Computed values

hexagonal InGaS3 in P6_1, point defect Ge_Ga, 1 in 6
functional: PBEsol
substitution energy E_sub: 1.88 eV

monoclinic Sc3Pd2Ge4 in C2/m, point defect As_Ge (9-fold site), 1 in 12
functional: r2SCAN
substitution energy E_sub: -0.40 eV

orthorhombic In3AlAs4 in Amm2, point defect Pb_In (site 1 of 2), 1 in 12
functional: PBEsol
substitution energy E_sub: 1.13 eV

Mg2GeO4 in Fd-3m, Fe substituting for Mg, 1 in 16
functional: HSE06
substitution energy E_sub: 2.51 eV

tetragonal Zr2PtGa2 in P4/mbm, vanadium dopant on a Zr site, 1 in 12
functional: HSE06
substitution energy E_sub: 1.16 eV

orthorhombic NbSn5 in Pmma, point defect Ta_Nb, 1 in 4
functional: r2SCAN
substitution energy E_sub: 0.53 eV

hexagonal NiCo2Ge2 in P-6m2, point defect Pd_Ni, 1 in 6
functional: PBEsol
remark: not the ground state
substitution energy E_sub: 0.91 eV

orthorhombic K2SiAs2 in Ibam, point defect Se_As, 1 in 12
functional: optB86b-vdW
remark: doubtful: it includes the strain energy of another functional's geometry
substitution energy E_sub: -0.15 eV

CaAg4Al6 in P-6m2, Cu substituting for Ag (9-fold site), 1 in 12
functional: PBEsol
substitution energy E_sub: -0.53 eV

monoclinic In2Ga3Al3P8 in Pm, point defect Cd_In (site 1 of 2), 1 in 4
functional: LDA
remark: doubtful: it includes the strain energy of another functional's geometry
substitution energy E_sub: 1.00 eV

rhombohedral MoAl5 in R-3c, point defect As_Al (next to 9 Al and 3 Mo), 1 in 40
functional: r2SCAN
substitution energy E_sub: 1.25 eV

tetragonal Zr2PdAu3 in P4mm, point defect Cd_Pd, 1 in 4
functional: PBEsol
substitution energy E_sub: 1.56 eV

hexagonal Ta2CrB6 in P6/mmm, point defect P_B (site 1 of 2), 1 in 24
functional: SevenNet-0 (machine-learned potential)
substitution energy E_sub: 1.85 eV

tetragonal Fe2CoPd9 in P4/mmm, point defect Au_Pd (site 1 of 4), 1 in 36
functional: PBEsol
substitution energy E_sub: 0.09 eV

orthorhombic BiSbOS2 in Cmme, point defect N_S (4-fold site), 1 in 12
functional: MACE-MPA-0+D3(BJ) (machine-learned potential)
substitution energy E_sub: 3.14 eV

tetragonal LaPd4Ge2 in P4_2/mnm, point defect Al_Ge, 1 in 8
functional: PBEsol
substitution energy E_sub: -0.06 eV

hexagonal Y2PTe in P6_3/mmc, point defect Sc_Y, 1 in 16
functional: PBEsol
substitution energy E_sub: 0.47 eV

YAgAl in P31m, Ni substituting for Ag (next to 6 Al and 3 Y), 1 in 9
functional: PBEsol
substitution energy E_sub: -0.59 eV

monoclinic Pb2OClI in C2/m, point defect S_O, 1 in 6
functional: r2SCAN
substitution energy E_sub: 1.56 eV

monoclinic Hg2Zn3Se4Te in Cm, point defect Cd_Hg (site 2 of 2), 1 in 6
functional: MACE-MPA-0 (machine-learned potential)
substitution energy E_sub: -0.87 eV

NbW2S3Te3 in Cm, N substituting for S (site 2 of 3), 1 in 9
functional: PET-OMAD-S (machine-learned potential)
remark: doubtful: it includes the strain energy of another functional's geometry
substitution energy E_sub: 1.34 eV

Ba3Ir4Ge16 in Fmmm, Ca substituting for Ba (18-fold site), 1 in 6
functional: PBEsol
substitution energy E_sub: 0.78 eV

BaInSnH in P3m1, Si substituting for In, 1 in 9
functional: PBEsol
remark: doubtful
substitution energy E_sub: 0.54 eV

tetragonal Pt3Se4 in I4_1/amd, point defect Cu_Pt (6-fold site), 1 in 12
functional: LDA
remark: doubtful: it includes the strain energy of another functional's geometry
substitution energy E_sub: 0.59 eV